lanthanum oxyselenide (La$_2$O$_2$Se) (#164)
functional: r2SCAN meta-GGA
density: 6.20 g/cm³
decomposition energy (negative if stable): -117 meV per atom
cohesive energy of the solid: 6.61 eV atom⁻¹

V$_3$F$_{10}$ (#12)
functional: r²SCAN+U
density: 3.18 g/cm³
decomposition energy (negative if stable): 2 meV per atom

La$_3$Ru (#62)
functional: DFT (PBE)
density: 6.95 g/cm³
decomposition energy (negative if stable): -1 meV per atom
cohesive energy of the solid: 5.08 eV atom⁻¹
electronic density of states at the Fermi level N(E$_F$): 1.20 per eV per atom

CsMn$_2$P$_2$ (#139)
functional: r2SCAN meta-GGA
density: 4.14 g/cm³
cohesive energy of the solid: 3.46 eV atom⁻¹
electronic density of states at the Fermi level N(E$_F$): 0.78 per eV per atom